| formula | case | theory | remark | (+1/0) charge transition level above the VBM of amorphous Al$_{2}$O$_{3}$ [eV] |
|---|---|---|---|---|
| an O vacancy with added H near the interface of amorphous Al2O3 on amorphous SiO2 | 2.6 Å into the amorphous Al2O3 from interface 1 | TASK | one site in one model; a metastable level in HSE06; includes a wider rearrangement of the stack; the same calculation in HSE06 missed its lab check | 4.73 |